DFT results

formula  symmetry  method  result
Rb2Ce2PuS6  C2/m, #12  r2SCAN+rVV10  average Bader volume of Rb 29.0 Å³; average Bader volume of Ce 19.6 Å³; average Bader volume of Pu 20.4 Å³; average Bader volume of S 34.4 Å³
C6H6BFO2  P21/c, #14  r2SCAN+rVV10  average Bader volume of C 11.0 Å³; average Bader volume of H 4.7 Å³; average Bader volume of B 2.0 Å³; average Bader volume of O 17.7 Å³; average Bader volume of F 14.5 Å³
TbNiSb2  P4/nmm, #129  r²SCAN  average Bader volume of Tb 17.6 Å³; average Bader volume of Ni 14.3 Å³; average Bader volume of Sb 28.5 Å³
BaTcBr6  C2/m  r2SCAN+rVV10  average Bader volume of Ba 28.8 Å³; average Bader volume of Tc 13.7 Å³; average Bader volume of Br 33.8 Å³
LuIrGe  Pnma, #62  r²SCAN  average Bader volume of Lu 13.8 Å³; average Bader volume of Ir 23.2 Å³; average Bader volume of Ge 16.3 Å³
AuSnTe3  P-1  r2SCAN+rVV10  average Bader volume of Au 24.2 Å³; average Bader volume of Sn 32.5 Å³; average Bader volume of Te 35.0 Å³
ordered Mg0.2Cd0.8Se  R3m, #160  r2SCAN+rVV10  average Bader volume of Mg 7.0 Å³; average Bader volume of Cd 22.1 Å³; average Bader volume of Se 36.8 Å³
Sc2Pd4ZnSn  R-3m  r²SCAN  average Bader volume of Sc 10.2 Å³; average Bader volume of Pd 20.0 Å³; average Bader volume of Zn 13.4 Å³; average Bader volume of Sn 19.3 Å³